Calculations on monoclinic Ag-Au-Cu-Sn compound Ag3AuCu2Sn2 (space group Pm, no. 6) (+3% biaxial strain in the (010) plane) with PBEsol yield a V/N of 17.4 Å^3/atom.

Calculations on ZrSi4C5 (space group I-4) with GFN1-xTB (tight binding) yield a V/N of 12.1 Å^3/atom.

Calculations on tetragonal tungsten vanadium oxide WVO4 (space group I-4m2, no. 119) with PET-OMat-S (machine-learned potential) yield a V/N of 12.7 Å^3/atom.

With MACE-MPA-0 (machine-learned potential), we obtain for trigonal tantalum tungsten molybdenum carbide TaW2Mo2C5 (space group P3m1, no. 156) a V/N of 10.5 Å^3/atom.

With PBEsol, we obtain for ZrTiGe2 (space group Pmmn) (at 9 GPa) a V/N of 16.1 Å^3/atom.

Calculations on orthorhombic silver manganese chromium fluoride Ag2MnCrF7 (space group Imma, no. 74) with PBE+U yield a V/N of 14.6 Å^3/atom.

With r2SCAN, we obtain for rhombohedral Al2PSb (space group R3m, no. 160) (at 2 GPa) a V/N of 24.1 Å^3/atom.

With PET-OMAD-S (machine-learned potential), we obtain for rhombohedral GaB4N3P2 (space group R3m, no. 160) (+2% biaxial strain in the (0001) plane) a V/N of 9.6 Å^3/atom.